Calculated properties

InLaBa2Se5 (space group Cmc21, No. 36) was studied in HSE06, where its theoretical smallest direct gap equals 1.96 eV.

Within r2SCAN+rVV10, wurtzite GaAs is found to have a magnetic moment per atom of 0.0 Bohr magnetons per atom.

V2Tl3Br9 (space group P-3m1, No. 164) was studied in r2SCAN+U+rVV10, where its mass density equals 5.86 g/cm³ and its E_hull (compound itself excluded from the hull) equals 34 meV/atom.

Ni9H (space group P-3m1, No. 164) was studied in r²SCAN, where its mean atomic volume equals 10 Å³ per atom.